Computed values

At the r²SCAN level, As5B2In3 (space group R3m) shows a formation energy per atom of 0.08 eV/atom.

According to PBEsol, AsHgSbSn (space group R3m) has an elastic constant C33 of 71.78 GPa, an elastic constant C44 of 10.57 GPa, a polycrystalline Poisson's ratio ν (Hill average) of 0.343, a polycrystalline P-wave velocity of 3.113 km s⁻¹, a v_t (polycrystal) of 1.523 km s⁻¹ and a Debye temperature from elastic wave velocities of 161.9 K.

At the HSE06+D3(BJ) level, 3R-S2Ta (+1% biaxial strain in the (0001) plane) shows a lowest ω_opt(Γ) (< 0 if imaginary) of 244.1 1/cm.

According to r²SCAN, SrSn5 (space group P6/mmm) has a formation energy per atom of -0.20 eV/atom.

According to PBEsol, O2TeY2 (space group I4/mmm) (at 10 GPa) has an a-axis lattice constant of 3.792 Å, a cell parameter along the c axis of 11.76 Å, a density of 6.628 g/cm3, an average nearest-neighbor distance of 2.399 Å, a shortest O–neighbor distance in the first coordination shell of 2.183 Å and a longest O–neighbour distance in the first coordination sphere of 2.183 Å.

At the PET-OMat-S (machine-learned potential) level, lead cadmium tin telluride (PbCdSn2Te4) (space group P2/m) shows a compression modulus of 41 GPa.

At the PBEsol+DMFT level, TiAl (space group Pmma) shows a long-time d-shell moment in the paramagnet (maximum over sites) of 0.289 Bohr magnetons, a maximum equal-time d-shell moment of 1.680 Bohr magnetons and a mass enhancement factor of 1.274.

At the PBEsol level, F6RbSb (space group Fm-3m) (on the lattice of CsSbF6) shows a theoretical energy gap of 5.32 eV.

At the M06-HF level, rock salt MgSe (+1.5% biaxial strain in the (110) plane) shows a theoretical lowest direct band-gap energy E_dir of 7.833 eV. Experiment gives unstrained MgSe (zinc blende, F-43m) a band gap of 4.05 eV (300 K).

At the LDA level, strontium silver telluride (SrAg2Te2) (space group I4/mmm) shows a hole eff. mass (directional harmonic avg.) of 0.361 m0.

According to r²SCAN, cubic BAs (space group F-43m) (-1% biaxial strain in the (110) plane) has an elastic strain energy of 3.298 meV atom⁻¹ and a mean in-plane stress (negative in compression) of -3.830 GPa.

At the HSE06 level, manganese germanide (Mn2Ge) (space group P63/mmc) (+0.5% biaxial strain in the (0001) plane) (remark: doubtful) shows a cell volume per atom of 16.7 Å^3/atom.

At the HSE06+D3 level, AlAsGeSe (space group P3m1) (on the lattice of AlAsSiSe) shows a theoretical energy gap of 1.50 eV.

According to r2SCAN+D3(BJ), Ge2STeSe2 (space group Cm) (remark: doubtful) has a hole eff. mass (directional harmonic avg.) of 1.759 m0.

According to PBEsol, ordered Ga0.4Al0.6P0.6Sb0.4 (space group Imm2) (remark: without LO-TO splitting) has a highest phonon wavenumber at q = 0 (without LO–TO splitting) of 422 1/cm.

According to MGGAC, SrPbMgO2ICl (space group Cm) has a theoretical lowest direct band-gap energy E_dir of 3.752 eV.